DFT results

Crystal & Space group & System & Theory & Remark & Result & experiment \\
\hline
CdS & P63mc & - & HSE06@PBE & - & computed lowest direct bandgap 1.936 eV & CdS (sphalerite, F-43m): band gap = 2.42 eV (298 K) \\
Sc2V2PdCu & P4/mmm & - & DFT-PBEsol & - & crystallographic density D$_x$ 6.304 g/cm3; average nearest-neighbor distance 2.722 Å; lattice parameter a 2.993 Å; unit cell dimension c 10.64 Å; mean Pd-site bond distance (CN = 8) 2.654 Å & - \\
GaIn$_2$BP$_4$ & No. 6 & - & DFT-PBE & - & average volume per atom 21.0 Å^3/atom & - \\
PtNi$_3$ & No. 166 & no spin & DFT-PBE & doubtful: it includes the strain energy of another functional's geometry & E − E(FM start) 66.11 meV per Ni atom & - \\